formula & symmetry & case & measured & theory & computed minimum direct energy gap [eV] \\
\hline
MgSeO3 & Pnma & (100) surface, 11.8 Å film & - & TASK & 4.420 \\
InGaAsSb & Cm & (010) surface, 10.8 Å film & - & HSE06 & 1.270 \\
monoclinic IrCs$_3$F$_6$(010) surface & No. 12 & thickness t = 6.4 Å & - & HSEsol+SOC & 2.789 \\
rhombohedral Mg$_2$STe(11$\bar{2}$0) surface & No. 160 & thickness t = 10.6 Å & - & PBEsol+SOC & 2.039 \\
LiCaGaN2 & P21/c & (010) surface, 13.8 Å film & - & r²SCAN & 2.184 \\
orthorhombic TlGeI$_3$ & No. 62 & - & - & sX-LDA & 2.440 \\
MgCdS2 & Pna21 & (010) surface, 12.2 Å film & - & WC & 2.383 \\
Ge2SeTe & P21/m & sheet, 1 layer & - & LDA & 0.652 \\
trigonal AlIn$_5$As$_6$(10$\bar{1}$0) surface & No. 157 & thickness t = 19.1 Å & - & HSE06 & 1.237 \\
tetragonal CsAuBr3 perovskite & I4/mmm & (100) surface, 7.6 Å film & bulk CsAuBr3 (distorted perovskite, I4/mmm): optical gap 1.6 eV (optical reflectivity) & HSE06@PBE & 2.316 \\
hexagonal SrHOBr(11$\bar{2}$0) surface & No. 186 & thickness t = 4.1 Å & - & MS-PBEl & 4.809 \\
orthorhombic NaCNS & No. 62 & - & - & HSE06 & 5.373 \\